Calculated properties

formula, symmetry, case, functional, remark, "E_a(Ca, ∥ c, 300 °C) for net transport, non-tracer [eV]", "log10 D_Ca (cm²/s) at 100 °C, ∥ c, net transport, not tracer", "log10 D_Ca (cm²/s) at 300 °C, ∥ c, net transport, not tracer", "log10 D_Ca (cm²/s) at 400 °C, ∥ c, net transport, not tracer", "D_0 of Ca for net transport (not tracer), ∥ c [cm²/s]", "ΔV* for Ca diffusion ∥ c (net transport, not tracer) [atomic volumes]"
CaSi, Cmcm, stoichiometric crystal, r²SCAN + transition-state theory with r²SCAN vibrations, this method missed its lab check on diffusion in compounds; uses lower magnetic states in which it wasn't relaxed; a lower path may exist, 2.67, -36.9, -24.3, -20.8, 0.2, 1.31